DFT results

With r2SCAN, from the Fermi surface, we obtain for PtSiY (Pnma) a mean plasma frequency of 4.03 eV.